Bi5S8 (space group F-43m, no. 216) was studied in r2SCAN+rVV10, where its calculated energy band gap equals 0.00 eV.

RbAuUSe3 (space group Cmcm, no. 63) was studied in DFT-HSE06, where its calculated energy band gap equals 1.91 eV.

Within DFT-HSE06, Zn2Al3CrO8 (space group R-3m, no. 166) is found to have a calculated energy band gap of 5.30 eV.

Within DFT-HSE06, CeBr3F (space group Pmma, no. 51) is found to have a calculated energy band gap of 1.54 eV.